DFT results

compound, space group, theory, remark, magnetization M [μB/atom]
monoclinic Cu2 Te3 Zr1, C2/m, r²SCAN+rVV10, -, 0.0
rhombohedral Au8 Sb1 Zn2, R-3c, r2SCAN, -, 0.0
orthorhombic caesium tellurate (Cs₂TeO₄), Pnma, HSE06+D3, -, 0.0
rhombohedral I2 Mg2 Te1, R-3m, r²SCAN+rVV10, -, 0.0
delafossite copper scandium oxide, R-3m, r²SCAN+rVV10, -, 0.0
orthorhombic C3 Sc2 Ta1, Immm, r2SCAN, -, 0.0
rhombohedral Pd3 Te8, R-3, r²SCAN+rVV10, -, 0.0
tetragonal Cu4 Fe1 Se4, I-42m, r2SCAN, -, 0.4
CaPt4Ga2, P42/mnm, PBEsol, -, 0.0
triclinic Al1 Bi7 O48 V8 Zn16, P1, r2SCAN, -, 0.0
tetragonal Co1 Hg11 Mg4 S16, I-42m, r²SCAN+rVV10, -, 0.0
orthorhombic In9 Mg11 Rh4, Cmmm, r2SCAN, -, 0.0
La11Rh4In9, Cmmm, PBEsol, -, 0.0
orthorhombic Al40 Ga1 O96 Sc23, C222, r2SCAN, -, 0.0
YCoO3, Pnma, r²SCAN+U, -, 0.0
orthorhombic In1 Sb1 Se3, Pnma, r²SCAN+rVV10, -, 0.0
tetragonal Co1 Mo4 Ta5, P4/mmm, PBEsol, -, 0.0
monoclinic Ba24 Cr7 O48 Se1, Cm, r2SCAN, -, 0.0
triclinic Mo10 Na6 O33, P-1, r2SCAN, -, 0.0
monoclinic Hf4 In5 Ir2, P2/m, r2SCAN, -, 0.0
tetragonal Ac1 Bi1 Te1, I4/mmm, r²SCAN+rVV10, -, 0.0
Cu2InO4, I41/a, r²SCAN+U, -, 0.0
tetragonal Ce1 In6 Pb1 Pt2, I4/mmm, r²SCAN+rVV10, the magnetic order is undecided, 0.0
triclinic Mn1 Pb15 S48, P1, r²SCAN+rVV10, -, 0.0